{"formula": "Si(100)-(2×1) fully covered by NH2–Si–Si–H dimers, all oriented the same way within the row", "case": "etch step (*Si)2(*SiH)Si(NH2) + HBr(g) → (*Si)2(*SiH)SiBr + NH3(g) (HBr replacing NH2), 1.18 nm² surface cell", "xc": "HSE06-D3(BJ)//r2SCAN+rVV10 with a ωB97M-V cluster correction", "remark": "not checked against measurements", "relative energy of the separated products (separated reactants = 0) [eV]": -0.82, "energy of the adsorbed products relative to the separated reactants [eV]": -1.06, "desorption energy of the gas-phase product [eV]": 0.24}